compound & space group & system & theory & result \\
\hline
HfPt$_{4}$S$_{4}$Se$_{6}$ & Cm, #8 & 2D form, number of layers: 2 & rVV10 & m$_{h}$* (harmonic average over directions) 0.806 m_e \\
Ba$_{4}$SnSi$_{2}$Ge$_{9}$ & Cm, #8 & - & PET-MAD-S 1.6 (machine-learned potential) & K$_{0}$ 35 GPa \\
ZrTiS$_{2}$Se$_{2}$ & P2/m, #10 & - & r2SCAN+D3(BJ) & lattice parameter along the a axis 5.962 Å; cell parameter along the b axis 3.595 Å; cell length c 6.242 Å; density 4.483 g/cm^3; avg. NN distance r$_{NN}$ 2.507 Å; average bond length from Zr to its 6 closest atoms 2.623 Å \\
MgPt$_{2}$ & I4$_{1}$/amd, #141 & neutral platinum vacancy (next to 6 Mg and 6 Pt), cell size N$_{atoms}$ = 24 & OFR2 & average DOS within approximately ±0.4 eV of the Fermi level 0.515 states/eV per atom \\
Cs2NaLiGe2F12 & C2 & - & DD-r2SCANH & energy at which optical absorption first reaches 10 per micrometre 13.04 eV; reflectivity R(λ = 589 nm) 1.703 %; refractive index at a wavelength of 589 nm 1.300; 589 nm extinction coefficient 0.000; refractive index at a wavelength of 193 nm 1.328; 193 nm extinction coefficient 0.000 \\
Sc4RuZn & P4/mmm & - & r2SCAN+D3(BJ) & theoretical VBM–CBM gap 0.00 eV \\
AlIn$_{2}$Ga$_{3}$As$_{2}$Sb$_{4}$ & C222, #21 & - & r2SCAN & formation energy from the elements 0.05 eV per atom \\
CoNiGe & - & (10-10) film, about 11 Å thick (on the ordered crystal's own axes), with Ir for the outermost Co & PBEsol+DMFT & largest local d moment surviving at long times in the paramagnet 0.365 μB; largest unscreened (instantaneous) d-shell local moment 1.419 μB; QP mass enhancement 1.539 \\